## PdNi2 (P-3m1), (0001) in-plane biaxial strain of +1.5%
PET-OMat-S (machine-learned potential) results
E_strain: 5.932 meV per atom
average in-plane stress (σxx + σyy)/2 (tensile > 0): 4.869 GPa

## CoRu2Sb (Fm-3m), (111) in-plane biaxial strain of +2%
SevenNet-l3i5 (machine-learned potential) results
E_strain: 8.894 meV per atom
average in-plane stress (σxx + σyy)/2 (tensile > 0): 4.761 GPa

## CaCdCu4O6 (Pmm2), (001)-plane biaxial strain: +1%, cell clamped out of plane
PET-MAD-S 1.6 (machine-learned potential) results
E_strain: 2.008 meV per atom
average in-plane stress (σxx + σyy)/2 (tensile > 0): 2.654 GPa

## Ag2O3 (Fdd2), [010]–[001] shear strain: +3.38%
r²SCAN results
E_strain: 2.406 meV per atom
tangential stress: 1.821 GPa

## CoPd5 (R32), (0001) in-plane biaxial strain of -2%
MEAM (force field) results
E_strain: 16.20 meV per atom
average in-plane stress (σxx + σyy)/2 (tensile > 0): -9.934 GPa

## D019 Ti3In, (0001) in-plane biaxial strain of +1%
PET-OMat-S (machine-learned potential) results
E_strain: 1.997 meV per atom
average in-plane stress (σxx + σyy)/2 (tensile > 0): 1.722 GPa

## Sn6GeSi5 (P3m1), (11-20) in-plane biaxial strain of -0.75%
GFN1-xTB (tight binding) results
E_strain: 0.964 meV per atom
average in-plane stress (σxx + σyy)/2 (tensile > 0): -0.765 GPa

## Al3B3Sb4As2 (P3m1), (0001)-plane biaxial strain: -2.4%, cell clamped out of plane
PET-OMAD-S (machine-learned potential) results
E_strain: 12.58 meV per atom
average in-plane stress (σxx + σyy)/2 (tensile > 0): -4.030 GPa

## ZrTa3C4 (C2/m), uniaxially strained by -1.6% along [100]
PET-OMAD-S (machine-learned potential) results
E_strain: 2.804 meV per atom
σ (uniaxial, tension positive): -4.974 GPa

## Sc5Ge3 (P6_3/mcm), (0001) in-plane biaxial strain of -1.5%
r2SCAN+SOC results
E_strain: 7.162 meV per atom
average in-plane stress (σxx + σyy)/2 (tensile > 0): -3.925 GPa

## Fe2Si (P-3m1), (0001) in-plane biaxial strain of +0.5%
LDA results
E_strain: 0.875 meV per atom
average in-plane stress (σxx + σyy)/2 (tensile > 0): 2.829 GPa

## Mn2Co4AlGe (P4/mmm), +1.5% uniaxial strain along [001]
PET-OMat-S (machine-learned potential) results
E_strain: 1.410 meV per atom
σ (uniaxial, tension positive): 2.610 GPa

## anti-K2NiF4-type K4OBr2, uniaxially strained by +1% along [110]
PBEsol results
E_strain: 0.173 meV per atom
σ (uniaxial, tension positive): 0.211 GPa

## CrIr7 (Fm-3m), (111)-plane biaxial strain: +3%, cell clamped out of plane
PET-OMat-S (machine-learned potential) results
E_strain: 56.39 meV per atom
average in-plane stress (σxx + σyy)/2 (tensile > 0): 19.57 GPa

## ordered Ga0.25In0.25Al0.5N (C2/m), uniaxially strained by +1.5% along [001]
PBEsol results
E_strain: 2.160 meV per atom
σ (uniaxial, tension positive): 4.688 GPa

## YbAsO4 (I4_1/amd), uniaxially strained by +1.5% along [001]
MACE-MPA-0 (machine-learned potential) results
E_strain: 1.472 meV per atom
σ (uniaxial, tension positive): 2.166 GPa

## MgYNi4 (F-43m), uniaxially strained by +1% along [110]
PET-OMat-S (machine-learned potential) results
E_strain: 0.691 meV per atom
σ (uniaxial, tension positive): 1.565 GPa

## tetradymite-type Bi2Te2Se, uniaxially strained by +1.5% along [11-20]
optB86b-vdW results
E_strain: 1.136 meV per atom
σ (uniaxial, tension positive): 0.743 GPa

## TiZnAl (P63/mmc), +1% uniaxial strain along [1-100]
LDA results
E_strain: 0.869 meV per atom
σ (uniaxial, tension positive): 2.057 GPa

## Co3Ni3Ge2Si4 (Pm), [100]–[010] shear strain: +1.12%
MACE-MPA-0 (machine-learned potential) results
E_strain: 0.434 meV per atom
tangential stress: 1.034 GPa

## Pt9AuSn2 (P4/mmm), +1% biaxial strain in the (001) plane
HSE06 results
remark: doubtful
E_strain: 1.365 meV per atom

## FeCoPt5 (R3m), uniaxially strained by +1% along [0001]
SevenNet-l3i5 (machine-learned potential) results
E_strain: 0.795 meV per atom
σ (uniaxial, tension positive): 1.764 GPa

## ordered LuSc3Sb0.5As3.5 (Imm2), uniaxially strained by +2% along [010]
PET-MAD-S 1.6 (machine-learned potential) results
E_strain: 4.366 meV per atom
σ (uniaxial, tension positive): 3.172 GPa

## CaAuBi (P6_3mc), (0001)-plane biaxial strain: +3%, cell clamped out of plane
PET-MAD-S 1.6 (machine-learned potential) results
E_strain: 20.21 meV per atom
average in-plane stress (σxx + σyy)/2 (tensile > 0): 3.807 GPa

## C6H8N10O10 (P-1), (010)-plane biaxial strain: +1.6%, cell clamped out of plane
r2SCAN+D3(BJ) results
E_strain: 1.005 meV per atom
average in-plane stress (σxx + σyy)/2 (tensile > 0): 0.967 GPa

## AgZn5 (Cmmm), (001) in-plane biaxial strain of +2.4%
PBEsol results
remark: doubtful
E_strain: 4.832 meV per atom

## CaIn2SiO6 (Cc), -2.4% biaxial strain in the (001) plane
PET-OMAD-S (machine-learned potential) results
E_strain: 8.023 meV per atom
average in-plane stress (σxx + σyy)/2 (tensile > 0): -3.952 GPa

## ordered In0.75Ga0.25P0.25As0.75 (P3m1), (0001) in-plane biaxial strain of +0.75%
PBEsol results
E_strain: 1.115 meV per atom
average in-plane stress (σxx + σyy)/2 (tensile > 0): 0.943 GPa

## Ruddlesden–Popper Li2SrNb2O7 (I4/mmm), (001) in-plane biaxial strain of -0.5%
r²SCAN results
E_strain: 0.674 meV per atom
average in-plane stress (σxx + σyy)/2 (tensile > 0): -1.712 GPa

## ordered In0.4Ga0.6As0.6Sb0.4 (R3m), uniaxially strained by -0.75% along [0001]
r²SCAN results
E_strain: 0.571 meV per atom
σ (uniaxial, tension positive): -0.778 GPa

## Hf4AlC3 (P6_3/mmc), (11-20) in-plane biaxial strain of -1%
MACE-MPA-0 (machine-learned potential) results
E_strain: 3.891 meV per atom
average in-plane stress (σxx + σyy)/2 (tensile > 0): -4.295 GPa

## ordered H3In0.5Ga0.5NF3 (Cm), (001) in-plane biaxial strain of +2%
r²SCAN results
E_strain: 0.890 meV per atom
average in-plane stress (σxx + σyy)/2 (tensile > 0): 1.139 GPa